{"formula": "melt-quenched amorphous InGaZnO4 (quench rate 270 K/ps)", "case": "Zn atom (bonded to 5 O at 1.97 to 2.43 Å), defect-free, quenched sample 7", "xc": "r²SCAN with semicore states", "remark": "such values missed their lab check; a learned potential made the glass", "⁶⁷Zn quadrupolar coupling constant C_Q [MHz]": 19.2}